{"compound": "Mn at the Σ = 9 (114)[1-10] symmetric tilt grain boundary in fcc Cu", "system": "on Cu sites, solute coverage 3.69 atoms/nm²", "method": "DFT-r2SCAN", "remark": "a lower structure may exist", "d_min(Mn-Mn) [Å]": 2.53, "minimum Mn-Cu distance [Å]": 2.64, "Bader-analysis charge state of the manganese solute (negative = electrons gained) [e]": 0.57, "expansion normal to the boundary relative to the clean boundary [Å]": 0.09, "μ(Mn solute) [μ_B]": 3.93}